Computed values

* tetradymite-type Sb2SeTe2 (R-3m), free-standing 2D crystal, 3 layers: r2SCAN+rVV10 electron affinity 4.33 eV